crystal  symmetry  system  method  remark  result
IrNb  -  (101) thin film, ca. 9 Å thick  HSE06  -  density of states within about 0.2 eV of the Fermi level 0.648 states/eV per atom
RuTa8  I4/mmm, No. 139  -  r²SCAN+SOC  -  density of states within about 0.2 eV of the Fermi level 0.925 states/eV per atom
Co2NbB2  Cmc21, No. 36  -  vdW-DF3-opt1  -  density of states within about 0.2 eV of the Fermi level 0.731 states/eV per atom
Rh5Ta4  -  (100) thin film, parent-cubic {110} orientation, thickness of about 8 Å, with replacement of the outermost rhodium by ruthenium  LDA  -  density of states within about 0.2 eV of the Fermi level 0.885 states/eV per atom
InAg2Ca(10-10) surface  P63/mmc, No. 194  8.2 Å thick layer  WC  -  density of states within about 0.2 eV of the Fermi level 0.596 states/eV per atom
Ta3Li2N5(001) surface  C2/m, No. 12  9.6 Å thick layer  HSE06  -  density of states within about 0.2 eV of the Fermi level 0.103 states/eV per atom
Ni4ZnAl3  P4/mmm  (110) surface, 6.1 Å film  SG4  -  density of states within about 0.2 eV of the Fermi level 0.469 states/eV per atom
MoGeO2  R-3m, No. 166  -  r²SCAN+rVV10  -  density of states within about 0.2 eV of the Fermi level 0.321 states/eV per atom; mean Fermi velocity 6.642 10⁵ m/s
GaPtSc(010) surface  Pnma, No. 62  8.7 Å thick layer  PBEsol  -  density of states within about 0.2 eV of the Fermi level 0.535 states/eV per atom
Pt5Al  C2/m  (100) surface, 11.5 Å film  PBEsol  -  density of states within about 0.2 eV of the Fermi level 0.814 states/eV per atom
GaPdY2(110) surface  P4/mmm, No. 123  9.9 Å thick layer  r²SCAN+SOC  doubtful  density of states within about 0.2 eV of the Fermi level 0.605 states/eV per atom
AlNiNO(100) surface  P4/nmm, No. 129  5.3 Å thick layer  r2SCAN  -  density of states within about 0.2 eV of the Fermi level 0.162 states/eV per atom; spin polarisation near the Fermi level 85.97 %; largest spin moment on one atom 0.732 μB
Ni2ZrMg(010) surface  Amm2, No. 38  5.0 Å thick layer  PBEsol  -  density of states within about 0.2 eV of the Fermi level 0.889 states/eV per atom
HfTiC2  Pmmn  (100) surface, 9.5 Å film  BLYP  -  density of states within about 0.2 eV of the Fermi level 0.351 states/eV per atom
GaBa(100) surface  I4/mmm, No. 139  11.0 Å thick layer  v2-sregTM  doubtful  density of states within about 0.2 eV of the Fermi level 0.982 states/eV per atom
TiWNb2O8(010) surface  Cmmm, No. 65  3.4 Å thick layer  PBEsol  -  density of states within about 0.2 eV of the Fermi level 0.722 states/eV per atom
V5Ge(010) surface  Cmmm, No. 65  12.2 Å thick layer  HSE06  -  density of states within about 0.2 eV of the Fermi level 0.588 states/eV per atom
CaZn3Ge2  C2/m  (110) surface, 7.8 Å film  r2SCAN  -  density of states within about 0.2 eV of the Fermi level 0.205 states/eV per atom
NiMoTiHf(110) surface  F-43m, No. 216  6.6 Å thick layer  r2SCAN  -  density of states within about 0.2 eV of the Fermi level 0.919 states/eV per atom
Pt2MoSiGe2(110) surface  Pmc21, No. 26  9.9 Å thick layer  PBEsol  -  density of states within about 0.2 eV of the Fermi level 0.435 states/eV per atom
BiRu2O6(11-20) surface  P-31m, No. 162  7.8 Å thick layer  PBEsol  -  density of states within about 0.2 eV of the Fermi level 0.881 states/eV per atom
Sn2NiCu2Au(100) surface  C2/m, No. 12  19.5 Å thick layer  PBEsol  -  density of states within about 0.2 eV of the Fermi level 0.384 states/eV per atom
NbRu2NiAl2  Amm2  (010) surface, 8.4 Å film  HSE06  -  density of states within about 0.2 eV of the Fermi level 0.434 states/eV per atom
Ga4Ir2Sc3(110) surface  C2/m, No. 12  7.8 Å thick layer  vdW-DF-cx  -  density of states within about 0.2 eV of the Fermi level 0.667 states/eV per atom